DFT results

ordered K1.5Li0.5CeS3 (C2/m) by r2SCAN+rVV10 → V/N 25.8 Å^3/atom